Simulation summary

compound, symmetry, system, method, remark, result
elementary step O2* → 2O* on Ru(0001) in the presence of 9.8 CO* per nm², -, slab cell with a surface area of 1.02 nm², RPBE//rev-vdW-DF2, not checked against measurements, reaction energy (each species adsorbed separately) -3.15 eV
glassy TiSi2O6, -, "one N2 molecule, at one cell's bottleneck, in a ring of 2 Ti, 4 Si and 6 O atoms, centred 2.24 Å from the nearest atom of the undisturbed glass, closest contact N to O 2.55 Å", r2SCAN+rVV10, not checked against measurements; a learned potential made the glass; bonds of the glass change, "barrier to permeation (highest point of the easiest path through the glass, relative to the free gas) 0.93 eV; barrier to diffusion (highest point of the easiest path through the glass, relative to the lowest site) 1.23 eV; zero-point correction to the barrier to permeation 0.05 eV"
RhAl, Pm-3m, "Os migration by the vacancy mechanism, on Rh's site, paired with a vacancy of Rh, rich limits set by the pure elements or spontaneous vacancies, ignoring other compounds", PBEsol on r2SCAN geometries, the same calculation in r2SCAN missed its lab check; diffusion in real samples may be far faster, activation energy of diffusion with equilibrium vacancies (Rh-rich) 6.59 eV; activation energy of diffusion with equilibrium vacancies (Al-rich) 4.66 eV
interstitial H in amorphous In-Hf-Zn-O with an In:Hf:Zn atomic ratio of 3:1:2, -, -, DD-PBE0, a learned potential made the glass; not checked against measurements; in r2SCAN it would probably ionise first at some sites, "standard deviation over sites of the lowest single-hop barrier (charge -1, H moves among the metals) 0.30 eV; standard deviation over sites of the lowest single-hop barrier (charge -1, from H on metal to a hydroxyl) 0.47 eV"
monoclinic zirconia, -, "N substitutional on O paired with a Mg substitutional on Zr, charge +2, spin 1/2, on the O site with 3 Zr at a mean 2.09 Å, about C1 symmetry, nucleus: O with 1 N at 1.31 Å and 2 Zr at 2.17 to 2.47 Å, 1.31 Å from the atom with the most spin", HSE06, -, principal ¹⁷O hyperfine value (smallest in size) 15.7 MHz; principal ¹⁷O hyperfine value (middle in size) 17.4 MHz; principal ¹⁷O hyperfine value (largest in size) -96.9 MHz; core-polarization part of the isotropic ¹⁷O hyperfine coupling 29.9 MHz
Si_Al at the coincidence-site-lattice interface between Al-terminated θ-CuAl2(001) and Ta-terminated WC-type TaN(0001), -, "1.08 nm² of interface per solute atom, surface cell ratio 3:15, relative rotation 15°, residual TaN strain 0.1% / -3.7%", RPBE, "the same calculation in r2SCAN missed its lab check; an idealized interface, with no sites tried inside the TaN; may depend strongly on the coverage; the conductor would break within itself first; the fracture surfaces are metastable", Rice-Wang change in the work of separation per solute atom (negative if embrittling) (solute on the CuAl2 fracture surface) -0.12 eV
θ-alumina, C2/m, "H interstitial paired with a N substitutional on O, charge -1, spin 1/2, on the O site with 3 Al at a mean 1.83 Å, about Cs symmetry, nucleus: N with 1 H at 1.09 Å and 3 Al at 1.80 to 1.91 Å, part of the defect, 1.09 Å from the atom with the most spin", r2SCAN on HSE06 geometries, this charge is never the stable one; in a test radical the isotropic part was over 25% off the all-electron value, isotropic ¹⁴N hyperfine coupling a 52.8 MHz; axial ¹⁴N hyperfine coupling b (A∥ = a + 2b) 6.43 MHz
amorphous In-Ga oxide (In:Ga = 2:1), -, "In atom (with a share of the trapped electrons; neighbours O at 2.17, 2.21, 2.23, 2.34 and 2.37 Å; nearest metal Ga at 3.08 Å; 1.86 Å from the defect) at an O vacancy (charge 0; the missing O was bonded to 2 In and 1 Ga; nearest metals Ga at 1.5 Å, In at 1.9 Å, In at 2.4 Å, In at 3.2 Å and Ga at 3.3 Å)", HSE06 ΔSCF on r2SCAN geometries, not checked against measurements; a learned potential made the glass, core-level In 3d binding-energy shift (relative to its element's mean in the defect-free film) -0.55 eV
hexagonal lanthanum oxide, P-3m1, "Si substitutional on La paired with a F substitutional on O, charge +1, spin 1/2, on the O site with 6 La at a mean 2.73 Å, about C1 symmetry, nucleus: F with 5 La at 2.55 to 2.89 Å, part of the defect, 2.73 Å from the atom with the most spin", HSE06, this charge is never the stable one; the cell is far too small for this state; in a test radical the isotropic part was over 25% off the all-electron value, principal ¹⁹F hyperfine value (smallest in size) 1.50 MHz; principal ¹⁹F hyperfine value (middle in size) 2.68 MHz; principal ¹⁹F hyperfine value (largest in size) 2.89 MHz; core-polarization part of the isotropic ¹⁹F hyperfine coupling 0.07 MHz
amorphous InZnO_x (In/Zn = 5/1), -, "In atom (neighbours O at 2.10, 2.17, 2.20 and 2.23 Å; H at 1.75 Å; nearest metal In at 3.02 Å; 1.75 Å from the defect) at an O vacancy holding one H (charge -1; as H on metal; the missing O was bonded to 4 In; nearest metals In at 1.9 Å, In at 2.0 Å, In at 2.3 Å, In at 2.9 Å and Zn at 3.7 Å)", LAK on r2SCAN geometries, "such values missed their lab check, which had only other elements; a learned potential made the glass; it may ionize in a larger cell; metals trap two of the electrons, and in HSE06 such forms are almost never as stable as charge +1", quadrupole coupling C_Q of ¹¹⁵In -400 MHz; field-gradient asymmetry η 0.32
gas-phase reaction MoO(NH2)Cl3 + NH3 → MoO(NH2)2Cl2 + HCl, -, -, collision-limit rate theory on PBE0-D3(BJ)//ωB97X-D3(BJ), "the same calculation in ωB97M-V missed its lab check on rates; no saddle was found, and the real rate may be far lower; a second search found a slower path, over a saddle", "log10 of an upper bound on the rate constant in cm³ molecule⁻¹ s⁻¹ (100 °C, high-pressure limit) -13.3; log10 of an upper bound on the rate constant in cm³ molecule⁻¹ s⁻¹ (200 °C, high-pressure limit) -12.6; log10 of an upper bound on the rate constant in cm³ molecule⁻¹ s⁻¹ (300 °C, high-pressure limit) -12.1; log10 of an upper bound on the rate constant in cm³ molecule⁻¹ s⁻¹ (400 °C, high-pressure limit) -11.7"
Ta2AlC, P63/mmc, Nb on Al's site, RPBE on r2SCAN geometries, not checked against measurements, solution energy (against bulk Nb and bulk Al) 0.82 eV
the gas-phase protolysis SiBr4 + CH3CH(CH3)OH → SiBr3OCH(CH3)2 + HBr, -, -, PW6B95-D3(BJ)//ωB97X-D3(BJ), "the same calculation in ωB97M-V missed its lab check on activation energies; part of the path wasn't followed, so the barrier may be higher", "activation enthalpy at 298 K (from separated reactants, singlet path) 45.4 kJ/mol"
Hf at the Cu(111)/TaN(0001) coincidence interface with Ta-terminated WC-type TaN, -, "0.66 nm² of interface per solute atom, surface cell ratio 4:3, relative rotation 30°, residual TaN strain -0.6% / -0.6%", RPBE, "the same calculation in r2SCAN missed its lab check; an idealized interface, with no sites tried inside the TaN; the conductor would break within itself first", Rice-Wang change in the work of separation per solute atom (negative if embrittling) (solute on the Cu fracture surface) 0.15 eV
gaseous TaMeCl, -, name: chloro(methyl)tantalum, binary-encounter-Bethe (BEB) theory on G0W0 levels//ωB97X-D3(BJ), not checked against measurements; a ground state's spin is unsure, total electron-impact ionization cross section at 8 eV 0.163 Å²; total electron-impact ionization cross section at 10 eV 0.875 Å²; total electron-impact ionization cross section at 12 eV 1.76 Å²; total electron-impact ionization cross section at 15 eV 3.78 Å²; total electron-impact ionization cross section at 20 eV 6.93 Å²; total electron-impact ionization cross section at 30 eV 10.6 Å²
reaction Hf(NH2)Br* + H* → Hf(NH2)* + HBr* on the Hf/N-terminated HfN(100) surface, -, -, optB88-vdW//rev-vdW-DF2, "the same calculation in rev-vdW-DF2 missed its lab check; freeing the products takes more than this barrier; the path's real top is probably higher; probably too high; only an estimate, as no saddle converged; a reactant or product has no intact minimum", activation barrier from the separately adsorbed reactants 3.56 eV
SiH3CH3* dissociation into SiH2CH3* and H* on the Si-terminated (112) surface of tetragonal WSi2 with 12.9 preadsorbed O atoms per nm², -, slab cell with a surface area of 1.24 nm², rev-vdW-DF2, this method missed its lab check on clean surfaces' barriers; the surface itself rearranges; may include a further rebuilding of the surface; it binds differently on the clean surface, "energy of the transition state less that on the clean surface, both relative to the gas 0.62 eV"
InAl3As4, P-43m, "C on Al's site, an ordered alloy", r²SCAN, -, "distance from the C atom to its nearest neighbour, As (charge +1) 2.10 Å; displacement of the C atom from the lattice site (charge +1) 0.03 Å; distance from the C atom to its nearest neighbour, As (charge 0) 2.15 Å; displacement of the C atom from the lattice site (charge 0) 0.01 Å; distance from the C atom to its nearest neighbour, As (charge -1) 2.21 Å; displacement of the C atom from the lattice site (charge -1) 0.01 Å"
the aqueous cleavage of the Si-N bond of Si(NH2)F2-NHSiH3 (a cluster model of silicon nitride) by H3PO4 with H3O⁺, -, "3 further explicit waters, etchant at 1 mol/L, its parts already together, an alternative to the lowest path found, associative path", PBE0-D3(BJ)/SMD//B3LYP-D4, this method missed its lab check; ωB97M-V's Si-N barriers are far below those from measured etch rates, Gibbs energy barrier at 25 °C (largest rise from the reactants or any minimum reached first) 51.3 kJ/mol
"SH/H-terminated Ge(100)-(2×1) (one of each per dimer, all SH on the same side of the dimer row)", -, "band of the S-H stretch of SH bonded to Ge (mixed with the S-H stretch of weakly hydrogen-bonded SH bonded to Ge; 2 modes per cell) at the reacting site before the step S-H* + Hf(NMe2)4 → S-Hf(NMe2)3* + HNMe2, 1.3 nm² per periodic cell", rev-vdW-DF2, -, harmonic wavenumber (intensity-weighted mean) 2523 cm-1
NH3-mediated hydrolytic cleavage of the Si–Si bond of the silicon model cluster SiH(OH)2-SiH3 in water, -, "with 3 extra explicit water molecules and 1 M etchant, via an associative route", ωB97M-V/SMD//B3LYP-D4, this method missed its lab check, Gibbs energy of the product complex relative to the separated reactants (25 °C) -103.1 kJ/mol
gas-phase ligand-exchange reaction WF6 + In(CH3)3 → W(CH3)F5 + In(CH3)2F, -, -, PBE0-D3(BJ)//ωB97X-D3(BJ) (ωB97X-V for some structures), not checked against measurements, "activation enthalpy at 298 K (from separated reactants, singlet path) 53.9 kJ/mol"
Ga-on-Si substitution near the SiO2/polar Al0.25Ga0.75N interfaces, -, "5.8 Å deep in a-SiO2 on N-face Al0.25Ga0.75N (000-1), interface 2, 4 O neighbours", HSE06, one site in one model; this method missed its lab check, isotropic O-17 hyperfine coupling of the atom with the most spin (charge state 0) -49.5 MHz
polar orthorhombic (Pca21) ZrO2 with Eu on 6.25% of the cation sites and compensating vacancies on 1.56% of the O sites, -, "stress-free, one quasi-random Zr30Eu2O63 cell", LDA, not checked against measurements, mean optical permittivity 5.41